DFT results

[DFT (PBE)] Heusler Co2MnTi: formation energy from the elements = -0.30 eV/atom
[PBE+D3(BJ)] niobium diselenide, 2D sheet: formation energy from the elements = -0.73 eV/atom
[PET-OMAD-S (machine-learned potential)] BiPdPtSn in No. 187, 4 + 4 superlattice: formation energy from the elements = -0.41 eV/atom
[PBE+D3] InGaS2, sheet (remark: doubtful: it includes the strain energy of another functional's geometry): formation energy from the elements = -0.58 eV/atom
[DFT (PBEsol)] Sn4TeSSe2 in P4/mmm, 1 + 1 superlattice: formation energy from the elements = -0.42 eV/atom
[DFT (PBEsol)] ordered Cs0.5K0.5SnP in No. 156, 1 + 1 superlattice: formation energy from the elements = -0.36 eV/atom
[PET-MAD-S 1.6 (machine-learned potential)] AgBaBi in No. 194: formation energy from the elements = -0.81 eV/atom
[DFT (PBEsol)] ordered ZnS0.5Te0.25Se0.25 in No. 121: formation energy from the elements = -0.64 eV/atom
[DFT (PBE)] BSi2Ta6 in No. 189: formation energy from the elements = -0.44 eV/atom
[MS2] ordered Ge0.5Si0.5O2 in No. 4 (remark: doubtful: it includes the strain energy of another functional's geometry): formation energy from the elements = -2.35 eV/atom
[optB88-vdW] BiSbSTe2, sheet (remark: doubtful: it includes the strain energy of another functional's geometry): formation energy from the elements = -0.18 eV/atom
[DFT (PBE)] Hg2SSe in P-4m2 (remark: doubtful): formation energy from the elements = -0.16 eV/atom
[MACE-MPA-0 (machine-learned potential)] GeHgN2 in No. 156: formation energy from the elements = 0.60 eV/atom
[revPBE+D3(BJ)] BrPZn2, 2D sheet (remark: doubtful: it includes the strain energy of another functional's geometry): formation energy from the elements = -0.26 eV/atom
[SCAN] ZrSnSe2S2 in Cmmm, 3 + 3 superlattice (remark: doubtful: it includes the strain energy of another functional's geometry): formation energy from the elements = -0.88 eV/atom
[PET-MAD-S 1.6 (machine-learned potential)] AuIrNb6 in No. 200, 1 + 1 superlattice: formation energy from the elements = -0.28 eV/atom